crystal & space group & case & theory & remark & ionization potential [eV] & expt. \\
\hline
tetragonal Al₂MoO₆(110) surface & P4₂/mnm, no. 136 & - & r²SCAN+U & - & 7.5 & - \\
cassiterite (SnO₂) & - & (101)-oriented surface & r²SCAN+U & - & 7.5 & SnO2 (P42/mnm): ionisation energy 8.6 eV \\
SrPrCuSe3 & Pnma & (101) surface & r²SCAN+rVV10 & 4f levels left out & 4.9 & - \\
rhombohedral GaSiSe(0001) surface & R3̄m, no. 166 & - & r²SCAN+rVV10 & - & 5.7 & - \\
tetragonal Ag₄SiO₄(111) surface & P4₂/n, no. 86 & - & r²SCAN & - & 6.1 & - \\
Cs2HfO3 & Cmc21 & (100) surface & r²SCAN & - & 3.5 & - \\
KBaVS4 & Pnma & (001) surface & r²SCAN+rVV10 & - & 4.8 & - \\
orthorhombic AgHg₂BS₄(110) surface & Pmn2₁, no. 31 & - & r²SCAN & - & 6.0 & - \\
orthorhombic Ba₂Sn(001) surface & Pnma, no. 62 & - & r²SCAN+rVV10 & - & 2.3 & - \\
monoclinic LiNiO₂(001) surface & C2/m, no. 12 & - & r²SCAN+U+rVV10 & - & 3.0 & - \\
monoclinic Pb₂ZnO₂Cl₂(001) surface & C2/m, no. 12 & - & r²SCAN+rVV10 & - & 5.9 & - \\
rhombohedral HgIn₄As₄Se(112̄0) surface & R3m, no. 160 & - & r²SCAN+rVV10 & - & 5.2 & - \\
tetragonal Ba₆Ga₂O₈(O₂) & I4/m, no. 87 & (101)-oriented surface & r²SCAN & - & 4.2 & - \\
SrSiO3 & P-1 & (001) surface & r²SCAN & - & 6.0 & - \\
BaV2O6 & C222 & (001) surface & r²SCAN+rVV10 & - & 5.5 & - \\
triclinic Gd₃CuO₆(21̄1) surface & P1̄, no. 2 & - & r²SCAN+U & - & 5.9 & - \\
tetragonal TiSnO₄(110) surface & P4̄2₁m, no. 113 & - & r²SCAN+U & - & 7.9 & - \\
monoclinic TmAgMo₂O₈(100) surface & P2/c, no. 13 & - & r²SCAN & 4f levels left out & 6.2 & - \\
orthorhombic BaCu₂SnS₄(010) surface & I222, no. 23 & - & r²SCAN & - & 5.4 & - \\
MgGaGeN3 & Cc & (010) surface & r²SCAN & - & 5.6 & - \\
monoclinic Hg₃TeS₂(010) surface & Cc, no. 9 & - & r²SCAN+rVV10 & - & 5.4 & - \\
TlInS₂-III(0001) surface & - & - & r²SCAN+rVV10 & - & 4.5 & - \\
La2Zn2O5 & Cc & (010) surface & r²SCAN & - & 4.4 & - \\
Ca2Cu3O5 & Cmmm & (001) surface & r²SCAN+rVV10 & - & 2.2 & - \\